DD-r2SCAN predicts that an interstitial vanadium atom in diamond cubic Si (net spin moment: 3 μB for charge +2, 4 μB for charge +1) (remark: this level is far from its measurements; such values missed their lab check) has a FWHM at 0 K of the luminescence from electron capture by a centre of charge +2 of 0.06 eV and an emission FWHM at 0 K for hole capture in charge state +1 of 0.06 eV.
DD-r2SCAN gives mercury replacing hafnium in monoclinic HfO2 (spin state with total moment 1 μB for defect charge -3 and 0 μB for defect charge -4, metastable form of the defect at charge -3) (remark: one charge is never the lowest (negative U); it has rearranged away from the named sites; the host also self-traps holes; such values missed their lab check) an emission FWHM at 0 K for hole capture in charge state -4 of 0.46 eV.
r2SCAN meta-GGA gives sulfur at a substitutional site in diamond-cubic Ge (net spin moment: 0 μB for charge +2, 1 μB for charge +1) (remark: such values missed their lab check) a FWHM at 0 K of the luminescence from electron capture by a centre of charge +2 of 0.05 eV.
DD-r2SCAN gives Au on Si's site in 4H-SiC in P63mc (on the hexagonal site of Si, net spin 1 μB at charge -2 and 0 μB at charge -3) (remark: such values missed their lab check) an emission FWHM at 0 K for hole capture in charge state -3 of 0.34 eV.
HISS predicts that interstitial Ir in wurtzite GaN in P63mc (net spin 1 μB at charge +2 and 0 μB at charge +1) (remark: one charge is never the lowest (negative U); such values missed their lab check) has a FWHM at 0 K of the luminescence from electron capture by a centre of charge +2 of 0.45 eV and an emission FWHM at 0 K for hole capture in charge state +1 of 0.42 eV.
HISS gives tin replacing silicon in β-Si3N4 (net spin moment: 0 μB for charge 0, 1 μB for charge -1) (remark: one charge is never the lowest (negative U); such values missed their lab check) an emission FWHM at 0 K for hole capture in charge state -1 of 0.61 eV.
HSE06 hybrid DFT predicts that an interstitial carbon atom in wurtzite AlN (spin state with total moment 1 μB for defect charge -1 and 0 μB for defect charge -2, metastable form of the defect at charge -2) (remark: such values missed their lab check) has an emission FWHM at 0 K for hole capture in charge state -2 of 0.56 eV.
HISS predicts that a vacancy of Zn in wurtzite ZnO in P63mc (net spin 3 μB at charge +1 and 2 μB at charge 0) (remark: such values missed their lab check) has a FWHM at 0 K of the luminescence from electron capture by a centre of charge +1 of 0.47 eV.
HSE06 hybrid DFT gives Os on Zr's site in monoclinic ZrO2 in P21/c (net spin 3 μB at charge +1 and 2 μB at charge 0) (remark: such values missed their lab check) a FWHM at 0 K of the luminescence from electron capture by a centre of charge +1 of 0.52 eV.
HISS gives Se on O's site in α-quartz SiO2 in P3221 (net spin 1 μB at charge +1 and 0 μB at charge 0) (remark: such values missed their lab check) a FWHM at 0 K of the luminescence from electron capture by a centre of charge +1 of 0.64 eV and an emission FWHM at 0 K for hole capture in charge state 0 of 0.63 eV.
HSE06 hybrid DFT gives an interstitial carbon atom in monoclinic Ga2O3 (spin state with total moment 1 μB for defect charge +1 and 0 μB for defect charge 0, metastable form of the defect at charge +1) (remark: one charge is never the lowest (negative U); the host also self-traps holes; such values missed their lab check) an emission FWHM at 0 K for hole capture in charge state 0 of 0.56 eV.